Relaxed structures from a DFT study of cleavage through a sheet of Se on Rh sites in the (111) plane of Rh (Fm-3m); 4.0 Se per nm² or 1 per 4 primitive cells of the plane, neutral cell, cut between atomic planes 2.19 Å apart

They can include metastable forms, forms that only their symmetry keeps from distorting, and reference structures, such as a clean host or a free molecule. Many lattices were held, and may come from another functional. Learned potentials proposed many of the starting structures, and made any amorphous part.

A slab (27 Rh and 1 Se atoms), relaxed in r2SCAN with the first 4 atoms held:
28
Lattice="5.3743 0 0 2.6871 4.6543 0 0 0 25.7" pbc="T T F"
Rh 1.344 0.776 12.832
Rh 4.031 0.776 12.832
Rh 2.688 3.103 12.832
Rh 5.375 3.103 12.832
Rh 1.344 0.776 6.294
Rh 4.033 0.776 6.297
Rh 2.687 3.102 6.297
Rh 5.374 3.105 6.297
Rh 2.688 1.552 8.439
Rh 5.375 1.552 8.439
Rh 4.031 3.879 8.439
Rh 6.718 3.879 8.443
Rh 0.003 0 10.62
Rh 2.687 0.003 10.62
Rh 1.343 2.326 10.62
Rh 4.031 2.328 10.62
Rh 2.695 1.549 15.034
Rh 5.374 1.56 15.034
Rh 4.025 3.875 15.034
Rh 6.718 3.879 15.01
Rh 2.693 0.016 17.183
Rh 6.703 2.324 17.183
Rh 2.699 4.643 17.183
Rh 4.031 2.328 17.273
Rh 4.439 0.776 19.417
Rh 2.484 2.75 19.417
Rh 5.171 3.457 19.417
Se 1.344 0.776 20.191

A periodic cell of the crystal with a sheet of the guest (Rh27Se), relaxed in r2SCAN:
{"group": "R-3m", "cell": {"a": 5.374, "c": 46.326}, "sites": [["Rh", "6c", 0, 0, 0.143], ["Rh", "6c", 0, 0, 0.2857], ["Rh", "6c", 0, 0, 0.4295], ["Rh", "9e", 0, 0.5, 0], ["Rh", "18h", 0, 0.5, 0.1429], ["Rh", "18h", 0, 0.5, 0.4288], ["Rh", "18h", 0.0021, 0.501, 0.2851], ["Se", "3a", 0, 0, 0]]}

A periodic cell of the crystal with a sheet of the guest (Rh27Se), relaxed in r2SCAN:
{"group": "C2", "cell": {"a": 9.309, "b": 5.374, "c": 15.764, "beta": 101.35}, "sites": [["Rh", "2a", 0, 0.0078, 0], ["Rh", "4c", 0.0353, 0.2805, 0.8556], ["Rh", "4c", 0.0363, 0.7831, 0.854], ["Rh", "4c", 0.0707, 0.0286, 0.7112], ["Rh", "4c", 0.0715, 0.529, 0.7136], ["Rh", "4c", 0.107, 0.2774, 0.5714], ["Rh", "4c", 0.1073, 0.7771, 0.571], ["Rh", "4c", 0.1428, 0.0278, 0.4287], ["Rh", "4c", 0.143, 0.5281, 0.4292], ["Rh", "4c", 0.1786, 0.2796, 0.2866], ["Rh", "4c", 0.1788, 0.7796, 0.2864], ["Rh", "4c", 0.2142, 0.0297, 0.1431], ["Rh", "4c", 0.216, 0.532, 0.1451], ["Rh", "4c", 0.2497, 0.2782, 0.0009], ["Se", "2a", 0, 0.4678, 0]]}
